First-principles data

K3AuS2 [R-3c], (10-10) surface | r²SCAN | surface formation energy: 0.4 J/m2
Dy2TeSe2 [Immm, orthorhombic], (010) facet | r2SCAN+rVV10 | surface formation energy: 0.5 J/m2
GeAs2Se4 [R-3m, rhombohedral] | vdW-DF-cx | cell volume per atom: 22 A^3/atom
B2 NiMn [Pm-3m, cubic], (110) facet | r²SCAN | electron work function: 4.6 eV
CsNd3Se4 [P63/mmc] | r²SCAN | intraband plasma energy at the r2SCAN level: 3.06 eV | ρph(77 K) from Ziman's resistivity formula: 25.31 μΩ-cm | Drude momentum relaxation time at T = 300 K calculated with r²SCAN: 4.5 fs | phonon-limited temperature coefficient of resistivity α (r2SCAN, 300 K): 0.342 % per K | ratio of the largest to the smallest principal resistivity calculated with r2SCAN: 7.97 | lowest principal value of ρe-ph at 300 K from the r2SCAN functional: 82.78 μΩ-cm
AlGa3P4 [I-42m, tetragonal] | r²SCAN | net magnetization: 0.0 μB per atom
fcc Pr [Fm-3m, cubic] | Meep, on r2SCAN+rVV10 | WGP extinction ratio at 193 nm: -3.4 dB | transmission of the wire grid at 193 nm: 12 %
Cd15Sr2Na2 [R-3m, rhombohedral] | r²SCAN | Ep,mid/Ep,max of the three principal plasma energies: 0.83 | total solar absorptance of a smooth, flat surface: 24 % | luminous transmittance in daylight (200 nm film): 0.00 % | quasi-static Q_LSPR (−ε1/ε2) at 555 nm: 1.26 | R at 555 nm: 76 % | reflectance contrast between polarisations at 555 nm: 9 points
InGeTe [R-3m, rhombohedral] | r2SCAN+rVV10 | r2SCAN BTE mean free path Λ50 at 50% thermal conductivity accumulation at 300 K: 85.8 nm | four-phonon scattering fraction for heat-carrying modes at 300 K from the Boltzmann transport equation with r2SCAN: 17.1 %
ScNbP [Pnma] | r²SCAN | shear elastic modulus: 96 GPa | E-modulus: 237 GPa
GaTiOF5 [P1] | r2SCAN, quasi-harmonic to first order | average linear CTE at 300 K (r2SCAN): 22.7 ppm/°C | average Grüneisen parameter at 300 K (r2SCAN): 0.58 | r2SCAN thermal pressure coefficient at 300 K: 1.50 MPa/K
Ga2GeSe [I-42d] | HSE | computed energy gap: 1.3 eV
Sr2CoS3O9 [P-1, triclinic] | r2SCAN+U | cell volume per atom: 14 A^3/atom
quadruple perovskite Mn4Cu3YO12, temperature: 300, mass of: Y, mass: 200.0 | Boltzmann equation in r2SCAN+U, with Y's mass set to 200 (remark: without scattering by electrons or spins; metallic, and in good metals electrons carry most of the heat; the lattice part leaves out scattering by electrons, so may be too high) | b-axis κL at 300 K (r2SCAN+U, phonon BTE, one element's mass altered): 6.53 W/(m K) | c-axis lattice thermal conductivity at 300 K from the Boltzmann transport equation in r2SCAN+U with the atomic mass of one element modified: 6.53 W/(m K)
Ir3Ti4 [P-1, triclinic] | r²SCAN | shear elastic modulus: 83 GPa | E-modulus: 222 GPa
Ca3Al2As4 [C2/c] | r2SCAN+rVV10 | compression modulus: 56 GPa